Computed values

crystal	symmetry	system	method	remark	result
Ag at the coincidence interface of Rh(111) with Ta-terminated WC-type TaN(0001)	-	substituting on the most compressed Rh site, one solute atom per 1.00 nm², matched at 16:13 surface cells, rotated by 13.9°, TaN strained by 1.5% and 1.5%	r²SCAN	not checked against measurements; an idealized interface, with no sites tried inside the TaN	segregation energy relative to a substitutional site in bulk Rh (negative = favorable segregation) -0.23 eV
sinoite (disilicon dinitride oxide)	-	diffusion of interstitial carbon, path: the lowest for long-range travel along one line, charge -2	r²SCAN	a rival form or path lies close; not checked against measurements	activation volume for migration (positive when the barrier increases with pressure) -3.2 Å³; dE_m/dε for in-plane biaxial strain, (001) plane (ε > 0 in tension) 102 meV/%; change in migration barrier per unit tensile strain, uniaxial stress along [100] 39 meV/%
cobalt	P63/mmc	unsupported Ø 1.52 nm nanowire with [2-1-10] axial orientation, made, periodic cell of 43 atoms, current parallel to the wire, at 300 K	PBEsol	not checked against measurements; a lower magnetic state may have been missed	ballistic Landauer conductance 28.5 G₀; conductance per unit cross-section in the ballistic limit 1.22 ×10¹⁵ S/m²; per-area ballistic conductance ratio (G/A)/(G/A)_bulk 1.09; conductivity ratio σ/σ_bulk assuming equal, constant relaxation times 1.08; ratio of majority-spin to total ballistic conductance 43 %
tetragonal rutile tin dioxide	-	mercury-on-tin substitution, charge -1, spin 1/2, about C2h symmetry, nucleus: Sn with 6 O at 2.03 to 2.08 Å, 3.74 Å from the atom with the most spin, mean of 4 alike	DD-PBE0 on HSE06 geometries	-	Voronoi atomic spin population ρ 0.001 electrons
4H-silicon carbide	P63mc	complex of a vanadium-on-silicon substitution and interstitial fluorine, 4H polytype, charge +1, spin 1/2, on the quasi-cubic site of Si, about C1 symmetry, nucleus: V with 1 F at 1.85 Å, 4 C at 1.91 to 2.14 Å and 3 Si at 2.52 to 2.57 Å, part of the defect and with the most spin	PBEsol on HSE06 geometries	transition-metal guests' couplings missed their lab check; the orbital term is left out, and may be large	⁵¹V isotropic HFCC -89.2 MHz; ⁵¹V anisotropic hyperfine coupling constant b (A_∥ = A_iso + 2b) -73.9 MHz
a Si vacancy near the interface of SiO2 on relaxed Si0.5Ge0.5(001)	-	1.8 Å into the Si0.5Ge0.5 from interface 2, at a site bonded to 1 Ge + 1 O + 2 Si	TASK	one site in one model; not converged with the cell's size; the same calculation in HSE06 missed its lab check	U_eff (q = -1) 0.54 eV
antipolar o-Hf0.5Zr0.5O2 (Pbca) with 3.12% of cation sites occupied by Ge and 3.12% by Ti	-	no applied stress, one SQS realization with cell contents Hf15Zr15GeTiO64	LDA	not checked against measurements	ΔE vs. Pca2_1 -7.3 meV per formula unit
H-covered InN(0001) surface with (2×2) periodicity and N adatoms	-	reaction GeH4(g) + H* → GeH3* + H2(g) (exchange with a surface group; the molecule's H atom bonds to the surface group's H atom, and the rest of the molecule stays on the surface) at a surface N adatom, 1.30 nm² supercell	rev-vdW-DF2//r²SCAN+rVV10	not checked against measurements	adsorption energy prior to reaction, negative for binding -0.24 eV; reaction energy from separated reactants to separated products 0.00 eV; ΔE_rxn from the separated reactants to the adsorbed products, prior to desorption -0.06 eV; desorption energy of the gaseous product 0.07 eV
Mg-doped Ge (Fd-3m, 3.4×10²⁰ cm⁻³, 0.781 at.% substitutional Mg)	-	periodic dopants in the neutral charge state, undoped r2SCAN lattice vectors, spin-orbit effects omitted, bottom of the conduction band taken at L	LAK on r²SCAN geometries	not checked against measurements	doping-induced shift of the lowest VBM-derived level -0.388 eV; SW of the lowest VBM sublevel 18 %; dopant-induced energy shift of the second-lowest-lying state split from the valence-band edge 0.154 eV; spectral weight in the next-to-lowest level arising from valence band edge splitting 80 %
clean anatase TiO2(101) surface	-	ordered monolayer of the phosphonic acid C11H23O3P (R-PO(OH)2 → RPO3H* + H*, R = undec-10-enyl, H* on a surface anion), molecular coverage 2.58 nm⁻², 1 per periodic cell	rev-vdW-DF2	-	number of gauche dihedrals in the tail chains 0 per cell; mean number of adsorbate–substrate bonds 2 per molecule; average length of the bonds between the molecule's oxygen and surface titanium 2.04 Å
hafnium silicate	I41/amd	complex of an aluminum-on-silicon substitution and a vacant oxygen site, charge 0, spin 1/2, about Cs symmetry, nucleus: Hf with 7 O at 2.05 to 2.24 Å, 3.64 Å from the atom with the most spin	PBEsol on HSE06 geometries	-	Voronoi atomic spin population ρ 0.166 electrons
amorphous Al2O3 surface at a coverage of 7.2 OH per nm²	-	O atom (bonded to C and Si; accepting an H bond from N, accepting an H bond from O) of intact adsorbed (3-aminopropyl)triethoxysilane, at a coverage of 0.45/nm²	r²SCAN ΔSCF on r²SCAN+rVV10 geometries	its lab check passed, but had no case like this; one small patch, and a learned potential made the glass; the surface is metastable, as it has a lower form	O 1s BE (vs. E_vac of the adsorbate-free surface, one-point calibration to experiment) 537.66 eV; O 1s BE shift from the substrate signal 1.63 eV; O 1s CLS in the initial-state approximation, relative to the substrate peak 1.28 eV; final-state relaxation term in BE(O 1s) − BE(substrate O 1s) 0.35 eV
a single Ir adatom on monolayer h-BN under 3% of biaxial tension	-	-	transition-state theory on rev-vdW-DF2	the same calculation in r2SCAN+rVV10 missed its lab check on barriers; the search for paths was incomplete; a saddle lies slightly off the traced path; functionals disagree on its spin; the prefactor is assumed, and may be tenfold off	surface-diffusion hop rate per path, lowest-barrier direction, 25 °C 850000 s⁻¹; surface-diffusion hop rate per path, lowest-barrier direction, 100 °C 2.6e+07 s⁻¹; surface-diffusion hop rate per path, lowest-barrier direction, 250 °C 1.3e+09 s⁻¹; surface-diffusion hop rate per path, lowest-barrier direction, 400 °C 1.3e+10 s⁻¹
amorphous-SiO2/β-Ga2O3(-201) stack	-	Si atom (bonded to 4 O at 1.57 to 1.79 Å; 3.3 Å from the defect's centre; 3.6 Å into the amorphous SiO2 from the interface) at an O vacancy (charge +2; 1.3 Å into the amorphous SiO2 from the interface) in a stack	PBEsol ΔSCF on HSE06 geometries	atoms' shifts narrowly missed their lab check; one small model of the interface; includes a wider rearrangement of the stack; atoms move off their sites; the frozen core made Si's shifts 12% too large in test molecules	Si 2p core-level shift relative to the same atom in the defect-free structure 0.96 eV; initial-state Si 2p binding energy shift relative to the same atom in the defect-free structure 0.83 eV; Si 2p ΔBE, final-state part (with defect minus without, same atom) 0.13 eV
SiO2(0001) (α-quartz) with 9.7 geminal silanols/nm², post-modified with 1.4 HF/nm²	-	recoil ejection of H2O from the surface, non-covalently held H2O with H on top, kicked as one body along the outward normal with 0.7655 eV, 1.44 nm² cell, 0 K, one trajectory	r²SCAN molecular dynamics	may be off, as the trajectory didn't conserve energy well	ΔPE at 19.3 fs 0.12 eV; ΔPE at 38.8 fs 0.30 eV; ΔPE at 62.8 fs 0.46 eV; ΔPE at 91.3 fs 0.56 eV
H-decorated V_O near the interface between Al2O3 and Al0.25Ga0.75N(0001)	-	Al2O3/Al0.25Ga0.75N interface #1 (Ga-polar, (0001)), 0.8 Å on the amorphous Al2O3 side	HSE06	one site in one model; the passivant doesn't stay bonded at the defect; this method missed its lab check	isotropic part of the 69Ga hyperfine tensor at the atom with the largest spin, charge state +2 1394.7 MHz